Computed values

1. CsKNaH2F [I4mm, #107]: r2SCAN meta-GGA density 2.644 g/cm^3, mean NN distance 2.472 Å, average bond length from Na to its 5 closest atoms 2.300 Å, average bond length from K to its 5 closest atoms 2.619 Å
2. L12 TiAl3, +1% strain applied along the [110] axis: HSE06 hybrid DFT electronic DOS in a window of about ±0.2 eV centered on the Fermi energy 0.496 states/eV per atom, mean Fermi speed 5.808 10⁵ m/s, E_strain 0.843 meV/atom, axial stress under uniaxial loading (tensile positive) 1.794 GPa
3. Ba2SrIn [P4mm, #99]: vdW-DF3-opt2 electronic DOS in a window of about ±0.2 eV centered on the Fermi energy 1.242 states/eV per atom, mean Fermi speed 2.609 10⁵ m/s
4. Ag2HgGeS2Te2 [C2, #5]: optB88-vdW formation energy -0.21 eV atom⁻¹
5. A15 V3Au, +1.6% (110) biaxial strain: PET-MAD-S 1.6 (machine-learned potential) E_strain 5.133 meV/atom, average in-plane stress (tensile positive) 3.606 GPa
6. Ba2ZnTe2F2 [P-4m2, #115]: DFT-LDA atomic volume 25.0 A^3/atom
7. Ni2GaGe [P63/mmc]: DFT-LDA electronic DOS in a window of about ±0.2 eV centered on the Fermi energy 0.312 states/eV per atom
8. Sr3AlO [Pm-3m, #221]: TM atomic volume 27.3 A^3/atom
9. TaNb2AsP2 [Imm2]: SG4 formation energy -0.98 eV atom⁻¹
10. CuIn2AsSe2 [I-4m2, #119], -1.5% (001) biaxial strain: B1WC theoretical min. direct gap 0.393 eV
11. BaSrLaNbO6 [Cm, #8]: r2SCAN meta-GGA (remark: doubtful) hole effective mass (harmonic mean over directions) 3.253 m_0
12. CaLa2AlO [P4/mmm, #123]: r2SCAN meta-GGA formation energy -1.44 eV atom⁻¹